Q: What does DFT (r2SCAN) give for MoRu3Ge4 (#146)?
A: The average volume per atom is 15 Å3/atom.